Computed values

HfTiRh6In4 (space group Amm2), (001) biaxial strain, ε = -1% by DFT (r2SCAN) => density of states within about 0.4 eV of the Fermi level 0.474 states/eV per atom, energy relative to the unstrained cell 2.727 meV/atom, mean in-plane stress, positive in tension -2.532 GPa
NaInPH (space group P63mc) by AM05 (remark: doubtful: it includes the strain energy of another functional's geometry) => energy of formation -0.24 eV per atom
CuPtNi2Al2 (space group Amm2), uniaxial strain ε = -0.8% along [001] by SCAN+rVV10 => density of states within about 0.2 eV of the Fermi level 0.399 states/eV per atom
Cu3IrZn8 (space group Pm-3m) by DFT (PBEsol) => volume 15.6 Å³ per atom
Cd2As2O7 (space group P-1) by HSE06+BSE => reflectance at 589 nm 10.12 %, refractive index at 589 nm 1.933
Li3MgPt4Zn4 (space group Cm) by DFT (PBEsol) (remark: without LO-TO splitting) => top optical phonon 428 cm⁻¹
TaWCo4 (space group P-3m1) by PET-OMat-S (machine-learned potential) (remark: without LO-TO splitting) => top optical phonon 378 cm⁻¹
B6P3AsSb2 (space group P3m1) by evGW@r²SCAN => computed smallest direct gap 2.073 eV
tetragonal PbTiO3 (space group P4mm), +0.75% shear strain between [110] and [001] by hybrid DFT (HSE06) (remark: doubtful) => mean electron mass 1.02 electron masses
La2STeH2 (space group P-3m1), uniaxial strain ε = +1% along [1-100] by DFT (PBEsol) => mean electron mass 0.31 electron masses
Y2SiSe (space group R-3m) by optB86b-vdW (remark: doubtful: it includes the strain energy of another functional's geometry) => energy of formation -1.39 eV per atom
LaYCo2CSi2 (space group Cm) by DFT (r2SCAN) => volume 16.4 Å³ per atom
Rb2SrCdAs2 (space group P-4m2) by r²SCAN+D4+SOC => hole mass (harmonic mean over directions) 0.894 m_e
Ti3PbO (space group Pm-3m) by DFT (PBEsol) => energy of formation -1.09 eV per atom
ZrNb3Pt8 (space group Immm) by DFT (r2SCAN) => volume 16.5 Å³ per atom
Sc4SiPS2 (space group F222) by DFT (PBEsol) => lattice constant a 7.409 Å, lattice constant b 7.416 Å, lattice constant c 10.50 Å, density 3.489 g/cm³, mean distance to the nearest neighbour 2.613 Å
CrRuBr6 (space group C2/m) by vdW-DF2 => computed band gap 0.00 eV
Hf2SnSe4Te2 (space group C2/m) by rev-vdW-DF2 => energy of formation -0.81 eV per atom
Sc2B3N5 (space group I-4m2) by MACE-MPA-0 (machine-learned potential) => volume 8.8 Å³ per atom
AgHSe (space group Cc) by DFT (PBEsol) => energy of formation -0.01 eV per atom
CrN (space group I4/mmm), (110) biaxial strain, ε = +2% by hybrid DFT (HSE06) => largest spin moment on one atom 2.756 μB [measured: unstrained CrN (phase not stated): ordered moment = 2.36 μB (for Cr, 4.2 K, low-temperature distorted phase, neutron diffraction)]
CsInTe (space group Cmcm) by DFT (PBEsol) => density of states within about 0.2 eV of the Fermi level 0.087 states/eV per atom
ScTiP2 (space group R-3m) by DFT (PBEsol) => energy of formation -1.36 eV per atom
ZnSnGeO5 (space group C2/c) by DFT (r2SCAN) => energy of formation -1.79 eV per atom
TlGaF6 (space group R-3) by DFT (PBEsol) => mean electron mass 0.55 electron masses
CsAsH4 (space group C2) by hybrid DFT (HSE06) => computed band gap 2.32 eV
Rh3Ag2In (space group P4/mmm) by DFT (PBEsol) => volume 15.5 Å³ per atom
SOI2 (space group P21/m) by HSE06+D3(BJ) => computed smallest direct gap 2.070 eV
Sc3IrRhPb (space group I4/mmm) by optB88-vdW (remark: doubtful: it includes the strain energy of another functional's geometry) => energy of formation -0.87 eV per atom
Ga4In3N7 (space group R3m) by PET-OMat-S (machine-learned potential) => energy of formation 0.14 eV per atom
HgSiCl6 (space group R-3) by hybrid DFT (HSE06) => energy of formation -0.81 eV per atom
PbSe2 (space group Pbcn) by SCAN+rVV10 => energy of formation -0.26 eV per atom